Computed values

r2SCAN+rVV10 run on Tl4TeO5 (No. 4) finished: mass density = 9.17 g/cc, signed distance to the hull of all other phases (positive above) = 38 meV per atom, E_coh per atom = 3.57 eV atom⁻¹
r²SCAN run on K2Ti2Sb2O (No. 139) finished: highest magnetic moment on any atom = 0.59 Bohr magnetons, magnetization = 0.00 T, magnitude of the spin polarisation P at the Fermi energy = 0.0 %, energy of the lowest non-ferromagnetic order relative to the ferromagnetic state = -18 meV per magnetic atom